Computed values

gaseous Al2Cl6, name: aluminium trichloride dimer by binary-encounter-Bethe (BEB) theory on Hartree-Fock orbitals with an ωB97M-V threshold (remark: this method missed its lab check) => σ_max (total electron-impact ionization) 21.5 Å²
gaseous SiPhF3, name: trifluoro(phenyl)silane by binary-encounter-Bethe (BEB) theory on G0W0 levels//ωB97X-D3(BJ) (remark: this method missed its lab check) => σ_max (total electron-impact ionization) 18.5 Å²
gaseous SiCl2(NH3), name: amminedichlorosilicon by binary-encounter-Bethe (BEB) theory on Hartree-Fock orbitals with an ωB97M-V threshold (remark: this method missed its lab check) => σ_max (total electron-impact ionization) 12.8 Å²
gaseous Si(NSi2H6), name: (disilylamido)silicon by binary-encounter-Bethe (BEB) theory on G0W0 levels//ωB97X-D3(BJ) (remark: this method missed its lab check) => σ_max (total electron-impact ionization) 14.7 Å²
gaseous Ge(SiH3)3, name: tris(silyl)germanium by binary-encounter-Bethe (BEB) theory on G0W0 levels//ωB97X-D3(BJ) (remark: this method missed its lab check) => σ_max (total electron-impact ionization) 18.7 Å²
gaseous ZnI2, name: zinc diiodide by binary-encounter-Bethe (BEB) theory on G0W0 levels//ωB97X-D3(BJ) (remark: this method missed its lab check) => σ_max (total electron-impact ionization) 13.6 Å²
gaseous Mn(OH)(acac), name: (acetylacetonato)(hydroxo)manganese by binary-encounter-Bethe (BEB) theory on Hartree-Fock orbitals with an ωB97M-V threshold (remark: not checked against measurements) => σ_max (total electron-impact ionization) 17.9 Å², electron energy at the peak of the ionisation cross section 90 eV
gaseous TeMe, name: methyltellurium by binary-encounter-Bethe (BEB) theory on Hartree-Fock orbitals with an ωB97M-V threshold (remark: this method missed its lab check) => σ_max (total electron-impact ionization) 8.52 Å²
gaseous CdH, name: cadmium monohydride by binary-encounter-Bethe (BEB) theory on Hartree-Fock orbitals with an ωB97M-V threshold (remark: this method missed its lab check) => σ_max (total electron-impact ionization) 5.12 Å²
gaseous GaMe(vinyl), name: methyl(vinyl)gallium by binary-encounter-Bethe (BEB) theory on G0W0 levels//ωB97X-D3(BJ) (remark: this method missed its lab check) => σ_max (total electron-impact ionization) 12.1 Å²
gaseous IrCp(CO)(NH3), name: ammine(carbonyl)(cyclopentadienyl)iridium by binary-encounter-Bethe (BEB) theory on G0W0 levels//ωB97X-D3(BJ) (remark: not checked against measurements) => σ_max (total electron-impact ionization) 28.1 Å², electron energy at the peak of the ionisation cross section 71 eV
gaseous LaCl3(NCMe), name: (acetonitrile)trichlorolanthanum by binary-encounter-Bethe (BEB) theory on G0W0 levels//ωB97X-D3(BJ) (remark: not checked against measurements) => σ_max (total electron-impact ionization) 22.7 Å², electron energy at the peak of the ionisation cross section 68 eV